Calculated properties

r2SCAN predicts that CaPtSn (Pnma) has a vibrational Helmholtz free energy at 50 K of 23 meV atom⁻¹, a vibrational Helmholtz free energy at 100 K of 17 meV atom⁻¹, a vibrational Helmholtz free energy at 200 K of -8 meV atom⁻¹, a vibrational Helmholtz free energy at 298 K of -44 meV atom⁻¹, a vibrational Helmholtz free energy at 600 K of -199 meV atom⁻¹ and a vibrational Helmholtz free energy at 1000 K of -464 meV atom⁻¹.
r2SCAN gives Cu2Mg7O9 (P-1) a vibrational Helmholtz free energy at 50 K of 69 meV atom⁻¹, a vibrational Helmholtz free energy at 100 K of 68 meV atom⁻¹, a vibrational Helmholtz free energy at 200 K of 63 meV atom⁻¹, a vibrational Helmholtz free energy at 298 K of 50 meV atom⁻¹, a vibrational Helmholtz free energy at 600 K of -24 meV atom⁻¹ and a vibrational Helmholtz free energy at 1000 K of -178 meV atom⁻¹.
r2SCAN+U gives CrZrTaO6 (P42nm) a vibrational Helmholtz free energy at 50 K of 70 meV atom⁻¹, a vibrational Helmholtz free energy at 100 K of 69 meV atom⁻¹, a vibrational Helmholtz free energy at 200 K of 61 meV atom⁻¹, a vibrational Helmholtz free energy at 298 K of 47 meV atom⁻¹, a vibrational Helmholtz free energy at 600 K of -34 meV atom⁻¹ and a vibrational Helmholtz free energy at 1000 K of -195 meV atom⁻¹.
r2SCAN+U gives CaFe2P4O14 (P-1) a vibrational Helmholtz free energy at 50 K of 93 meV atom⁻¹, a vibrational Helmholtz free energy at 100 K of 92 meV atom⁻¹, a vibrational Helmholtz free energy at 200 K of 84 meV atom⁻¹, a vibrational Helmholtz free energy at 298 K of 71 meV atom⁻¹, a vibrational Helmholtz free energy at 600 K of -1 meV atom⁻¹ and a vibrational Helmholtz free energy at 1000 K of -149 meV atom⁻¹.
r2SCAN predicts that NiAs-type PtSb has a vibrational Helmholtz free energy at 50 K of 18 meV atom⁻¹, a vibrational Helmholtz free energy at 100 K of 11 meV atom⁻¹, a vibrational Helmholtz free energy at 200 K of -18 meV atom⁻¹, a vibrational Helmholtz free energy at 298 K of -59 meV atom⁻¹, a vibrational Helmholtz free energy at 600 K of -229 meV atom⁻¹ and a vibrational Helmholtz free energy at 1000 K of -514 meV atom⁻¹.
r2SCAN predicts that chalcopyrite GaInP2 (I-42d) has a vibrational Helmholtz free energy at 50 K of 42 meV atom⁻¹, a vibrational Helmholtz free energy at 100 K of 39 meV atom⁻¹, a vibrational Helmholtz free energy at 200 K of 23 meV atom⁻¹, a vibrational Helmholtz free energy at 298 K of -2 meV atom⁻¹, a vibrational Helmholtz free energy at 600 K of -120 meV atom⁻¹ and a vibrational Helmholtz free energy at 1000 K of -334 meV atom⁻¹.
r2SCAN gives Bi12SiO20 (I23) a vibrational Helmholtz free energy at 50 K of 53 meV atom⁻¹, a vibrational Helmholtz free energy at 100 K of 49 meV atom⁻¹, a vibrational Helmholtz free energy at 200 K of 34 meV atom⁻¹, a vibrational Helmholtz free energy at 298 K of 9 meV atom⁻¹, a vibrational Helmholtz free energy at 600 K of -103 meV atom⁻¹ and a vibrational Helmholtz free energy at 1000 K of -309 meV atom⁻¹.
r2SCAN gives rock-salt HoSe (Fm-3m) a vibrational Helmholtz free energy at 50 K of 22 meV atom⁻¹, a vibrational Helmholtz free energy at 100 K of 16 meV atom⁻¹, a vibrational Helmholtz free energy at 200 K of -11 meV atom⁻¹, a vibrational Helmholtz free energy at 298 K of -48 meV atom⁻¹, a vibrational Helmholtz free energy at 600 K of -208 meV atom⁻¹ and a vibrational Helmholtz free energy at 1000 K of -480 meV atom⁻¹.
r2SCAN predicts that α-MnAs (P63/mmc) has a vibrational Helmholtz free energy at 50 K of 30 meV atom⁻¹, a vibrational Helmholtz free energy at 100 K of 26 meV atom⁻¹, a vibrational Helmholtz free energy at 200 K of 8 meV atom⁻¹, a vibrational Helmholtz free energy at 298 K of -22 meV atom⁻¹, a vibrational Helmholtz free energy at 600 K of -156 meV atom⁻¹ and a vibrational Helmholtz free energy at 1000 K of -393 meV atom⁻¹.
r2SCAN gives Au2CdF8 (P4/mcc) a vibrational Helmholtz free energy at 50 K of 49 meV atom⁻¹, a vibrational Helmholtz free energy at 100 K of 45 meV atom⁻¹, a vibrational Helmholtz free energy at 200 K of 30 meV atom⁻¹, a vibrational Helmholtz free energy at 298 K of 5 meV atom⁻¹, a vibrational Helmholtz free energy at 600 K of -111 meV atom⁻¹ and a vibrational Helmholtz free energy at 1000 K of -320 meV atom⁻¹.
r2SCAN gives double perovskite BiNdSr2O6 a vibrational Helmholtz free energy at 50 K of 50 meV atom⁻¹, a vibrational Helmholtz free energy at 100 K of 48 meV atom⁻¹, a vibrational Helmholtz free energy at 200 K of 34 meV atom⁻¹, a vibrational Helmholtz free energy at 298 K of 12 meV atom⁻¹, a vibrational Helmholtz free energy at 600 K of -95 meV atom⁻¹ and a vibrational Helmholtz free energy at 1000 K of -295 meV atom⁻¹.
r2SCAN gives K2Mg(H2P2O7)2·2H2O (P-1) a vibrational Helmholtz free energy at 50 K of 144 meV atom⁻¹, a vibrational Helmholtz free energy at 100 K of 143 meV atom⁻¹, a vibrational Helmholtz free energy at 200 K of 135 meV atom⁻¹, a vibrational Helmholtz free energy at 298 K of 122 meV atom⁻¹, a vibrational Helmholtz free energy at 600 K of 55 meV atom⁻¹ and a vibrational Helmholtz free energy at 1000 K of -78 meV atom⁻¹.